Simulation summary

Q: What does DFT (r2SCAN) give for the scandium tantalum carbide Sc3TaC2 (R-3m)?
A: The flat-surface solar absorptance is 53 %, the plasmonic FOM (−Re ε/Im ε) at 633 nm is 0.00, the reflectivity at 633 nm is 47 %, the light transmittance τv of a layer of thickness 10 nm under daylight illumination is 38 %, the ΔR between polarizations at 633 nm is 4 points and the middle principal plasma frequency normalised by the highest is 1.

Q: What does DFT-PBEsol give for Li4(O2)F3 (R-3m) (remark: the magnetic order is undecided)?
A: The net magnetic moment μ is 0.11 μ_B/atom.

Task: estimate the hybrid DFT (HSE06) result for Tl5Se2Cl (I4/mcm).
Answer: computed minimum direct band gap 0.35 eV

Task: estimate the r2SCAN+rVV10 result for the Li-Pd-Bi compound LiPdBi (F-43m).
Answer: net magnetic moment μ 0.00 μ_B/atom

Experimentally, Rb2TiCl6 (Fm-3m) has a density of 2.92 g/cm³ (298 K).
Q: What does r2SCAN+rVV10 give for K2PtCl6-type rubidium hexachlorotitanate?
A: The ρ is 3.00 g cm⁻³, the energy above the convex hull of competing phases is -130 meV atom⁻¹ and the cohesive energy is 3.80 eV per atom.

Task: estimate the DFT (r2SCAN) result for the potassium thallium aluminum sulfide K2TlAlS4 (I-4).
Answer: net magnetic moment μ 0.00 μ_B/atom

Q: What does hybrid DFT (HSE06) give for Sc2Ta4O2Se11 (P-1)?
A: The computed energy band gap is 1.00 eV.

Task: estimate the optB86b-vdW result for NaOs2O2Br6 (Immm).
Answer: average volume per atom 23.1 Å³ per atom

Task: estimate the r2SCAN+rVV10 with independent particles and HSE06's gap, at 589 nm result for LiCuCO3 (Cmcm).
Answer: refractive-index anisotropy Δn at 589 nm (when below the direct energy gap) 0.264 and n at 589 nm (for ħω < direct Eg) 1.94

Q: What does r2SCAN+rVV10 give for disilver fluoride (I4/mmm)?
A: The net magnetic moment μ is 0.00 μ_B/atom.

Q: What does r2SCAN+rVV10 give for the sodium tin selenide Na2SnSe3 (P2_1/c)?
A: The average volume per atom is 27.3 Å³ per atom.

Task: estimate the DFT (r2SCAN) result for SrCuZnH (P4/nmm).
Answer: average volume per atom 18.8 Å³ per atom